- non-crystalline InGaZnO4, O atom (bonded to 1 In and 3 Zn; 2.95 Å from the defect) at an O vacancy holding one H (charge +1; as H on metal; the missing O was bonded to 2 Ga and 1 Zn; nearest metals Ga at 1.8 Å, Zn at 2.0 Å, Ga at 2.8 Å, Zn at 3.2 Å and In at 3.3 Å): DFT (r2SCAN) (remark: not checked against measurements; a learned potential made the glass; without the cell's charged background, about 0.2 eV higher per unit of positive charge; with the core hole its sign may differ) initial-state O 1s binding-energy shift (relative to its element's mean in the defect-free film) 0.42 eV, initial-state O 1s binding-energy shift (relative to the same atom without the defect) 0.38 eV